{"formula": "Ag2NiF8", "sg": "P21/c", "xc": "r²SCAN+U", "average Ag Bader charge [e]": 1.55, "average Ni Bader charge [e]": 1.57, "average F Bader charge [e]": -0.58}
{"formula": "cubic MnNiCuAl", "sg": "No. 216", "xc": "r2SCAN", "average Mn Bader charge [e]": 0.57, "average Ni Bader charge [e]": -1.25, "average Cu Bader charge [e]": -0.93, "average Al Bader charge [e]": 1.61}
{"formula": "triclinic C₁₁H₁₃N₃O₈", "sg": "No. 2", "xc": "r²SCAN+rVV10", "average C Bader charge [e]": 0.86, "average H Bader charge [e]": 0.33, "average O Bader charge [e]": -1.23, "average N Bader charge [e]": -1.30}
{"formula": "tetragonal VFeAl", "sg": "No. 107", "xc": "r2SCAN", "average V Bader charge [e]": 0.52, "average Fe Bader charge [e]": -1.14, "average Al Bader charge [e]": 0.62}
{"formula": "tetragonal PtIn₄Ga", "sg": "No. 141", "xc": "r2SCAN", "average Pt Bader charge [e]": -1.30, "average In Bader charge [e]": 0.44, "average Ga Bader charge [e]": -0.47}
{"formula": "DyAgTe2", "sg": "P-421m", "xc": "r²SCAN+rVV10", "average Ag Bader charge [e]": 0.12, "average Dy Bader charge [e]": 1.77, "average Te Bader charge [e]": -0.94}
{"formula": "monoclinic Pd₆SbAs₂", "sg": "No. 12", "xc": "r2SCAN", "average Pd Bader charge [e]": -0.15, "average Sb Bader charge [e]": 0.58, "average As Bader charge [e]": 0.16}
{"formula": "orthorhombic LuCuS₂", "sg": "No. 62", "xc": "r2SCAN", "average Lu Bader charge [e]": 1.98, "average Cu Bader charge [e]": 0.50, "average S Bader charge [e]": -1.24}
{"formula": "HfTi2Pt9", "sg": "P4/mmm", "xc": "r2SCAN", "average Hf Bader charge [e]": 2.00, "average Ti Bader charge [e]": 1.70, "average Pt Bader charge [e]": -0.60}
{"formula": "monoclinic C₉H₁₀BrNO", "sg": "No. 9", "xc": "r²SCAN+rVV10", "average C Bader charge [e]": 0.16, "average H Bader charge [e]": 0.11, "average O Bader charge [e]": -1.20, "average N Bader charge [e]": -1.28, "average Br Bader charge [e]": -0.08}
{"formula": "Y2Pd4Pt2B", "sg": "I4/mmm", "xc": "r2SCAN", "average Y Bader charge [e]": 1.82, "average Pd Bader charge [e]": -0.49, "average Pt Bader charge [e]": -0.97, "average B Bader charge [e]": 0.27}
{"formula": "tetragonal Y₂Co₃ZnGe₄", "sg": "No. 115", "xc": "r2SCAN", "average Y Bader charge [e]": 1.73, "average Co Bader charge [e]": -0.46, "average Zn Bader charge [e]": 0.04, "average Ge Bader charge [e]": -0.53}
{"formula": "orthorhombic CaCu₂S₂", "sg": "No. 62", "xc": "r2SCAN", "average Ca Bader charge [e]": 1.51, "average Cu Bader charge [e]": 0.40, "average S Bader charge [e]": -1.16}
{"formula": "orthorhombic Pd₃PtCu₂", "sg": "No. 65", "xc": "r2SCAN", "average Pd Bader charge [e]": -0.10, "average Pt Bader charge [e]": -0.33, "average Cu Bader charge [e]": 0.31}
{"formula": "orthorhombic Rb₅TlS₄", "sg": "No. 59", "xc": "r²SCAN+rVV10", "average Rb Bader charge [e]": 0.79, "average Tl Bader charge [e]": 0.88, "average S Bader charge [e]": -1.21}
{"formula": "hexagonal PdAuGa", "sg": "No. 189", "xc": "r2SCAN", "average Pd Bader charge [e]": -0.27, "average Au Bader charge [e]": -0.41, "average Ga Bader charge [e]": 0.68}
{"formula": "orthorhombic Rb₂CdInBr₅", "sg": "No. 36", "xc": "r²SCAN+rVV10", "average Rb Bader charge [e]": 0.85, "average Cd Bader charge [e]": 1.09, "average In Bader charge [e]": 0.68, "average Br Bader charge [e]": -0.69}
{"formula": "monoclinic C₁₆H₁₄INO", "sg": "No. 4", "xc": "r²SCAN+rVV10", "average C Bader charge [e]": 0.07, "average H Bader charge [e]": 0.10, "average O Bader charge [e]": -1.17, "average N Bader charge [e]": -1.33, "average I Bader charge [e]": 0.11}
{"formula": "cubic YRh₂Al", "sg": "No. 225", "xc": "r2SCAN", "average Y Bader charge [e]": 1.62, "average Rh Bader charge [e]": -1.43, "average Al Bader charge [e]": 1.24}
{"formula": "orthorhombic Na₃TlAs₂", "sg": "No. 72", "xc": "r²SCAN+rVV10", "average Na Bader charge [e]": 0.81, "average Tl Bader charge [e]": 0.16, "average As Bader charge [e]": -1.30}
{"formula": "tetragonal MgRuSn", "sg": "No. 129", "xc": "r2SCAN", "average Mg Bader charge [e]": 1.57, "average Ru Bader charge [e]": -1.14, "average Sn Bader charge [e]": -0.43}
{"formula": "tetragonal BaAu₂GaSn", "sg": "No. 129", "xc": "r2SCAN", "average Ba Bader charge [e]": 1.33, "average Au Bader charge [e]": -0.96, "average Ga Bader charge [e]": 0.40, "average Sn Bader charge [e]": 0.19}
{"formula": "monoclinic CH₄FMgNa₃O₇P₂", "sg": "No. 11", "xc": "r²SCAN+rVV10", "average Na Bader charge [e]": 0.89, "average Mg Bader charge [e]": 1.78, "average H Bader charge [e]": 0.33, "average C Bader charge [e]": -1.31, "average P Bader charge [e]": 3.68, "average O Bader charge [e]": -1.56}
{"formula": "trigonal Hf₃TiIn₂C₂", "sg": "No. 156", "xc": "r2SCAN", "average Hf Bader charge [e]": 1.60, "average Ti Bader charge [e]": 1.50, "average In Bader charge [e]": -0.89, "average C Bader charge [e]": -2.26}